Computed values

[transition-state theory on RPBE//r2SCAN+rVV10] Si0.5Ge0.5(100)-(2×1), with one H on each dimer atom, etch step (*GeH)(*Si)2SiH + H2O(g) → (*GeH)(*Si)SiH(OH) + *SiH (H2O breaking the Si-Si back bond), at the Si that starts bonded to H at 1.49, Si at 2.35, Si at 2.36 and Ge at 2.46 Å, whose 2.36 Å bond breaks, 1.22 nm² cell (remark: r2SCAN+rVV10 missed its lab check on barriers; one random arrangement of the alloy): log10 of the forward rate per vacant site (s⁻¹) from the gas at a reactant partial pressure of 1 Torr and 25 °C = -25.6, log10 of the forward rate per vacant site (s⁻¹) from the gas at a reactant partial pressure of 1 Torr and 250 °C = -13.6, log10 of the forward rate per vacant site (s⁻¹) from the gas at a reactant partial pressure of 1 Torr and 600 °C = -7.1
[r²SCAN] amorphous InGaZnO4 with a low mass density of 4.75 g cm⁻³, In atom (bonded to 5 O; 2.56 Å from the defect) at an O vacancy (charge +2; the missing O was bonded to 3 In; nearest metals In at 2.2 Å, In at 2.3 Å, In at 2.6 Å, Ga at 3.3 Å and Zn at 3.7 Å) (remark: not checked against measurements; a learned potential made the glass; includes a lasting rearrangement of the glass; without the cell's charged background, about 0.2 eV higher per unit of positive charge; with the core hole its sign may differ): In 1s binding energy shift in the initial-state approximation, relative to the In mean in the pristine film = 0.90 eV, initial-state ΔBE(In 1s) vs. the same atom without the defect = 0.75 eV
[rev-vdW-DF2] Ge(100)-(2×1), with one H on each dimer atom, band of the skeletal bend at Mo bonded to Cl, Ge and two O (one mode per cell) at the reacting site after the step Ge-H* + MoO2Cl2 → Ge-MoO2Cl* + HCl, 1.3 nm² cell (remark: not checked against measurements; the product may have lower forms): integrated IR absorption intensity per cell, polarised along the surface normal = 0.0 km/mol
[LAK on r2SCAN geometries] amorphous In-Zn oxide (In:Zn = 1:5), Zn atom (bonded to 4 O at 1.91 to 2.11 Å) (the lower in coupling of 2 such), defect-free, quenched sample 2 (remark: such values missed their lab check; a learned potential made the glass): ⁶⁷Zn quadrupole coupling constant (C_Q) = -19.4 MHz